DFT results

crystal; functional; remark; upper-bound log10 k(p→∞) at 200 °C, with k in s⁻¹; upper-bound log10 k(p→∞) at 300 °C, with k in s⁻¹; upper-bound log10 k(p→∞) at 400 °C, with k in s⁻¹
gas-phase reaction InCl2(NEt2) → InCl2 + NEt2; a collision-limit estimate on PBE0-D3(BJ); not checked against measurements; -4.4; -0.3; 2.7
gas-phase reaction InH2(vinyl) → InH2 + vinyl; a collision-limit estimate on CCSD(T)//PBE0-D3(BJ); not checked against measurements; -15.5; -9.7; -5.6